NiB (Cmcm), -4.5% uniaxial strain along [010]
functional: r²SCAN
longest B bond length in the first coordination shell: 1.767 angstrom
mean transverse strain ε$_{trans}$: 1.557 %